First-principles data

At the HISS level, Al3GaC2O2 (Fmm2) (+0.8% uniaxial strain along [010]) shows a calculated band gap Eg of 2.56 eV.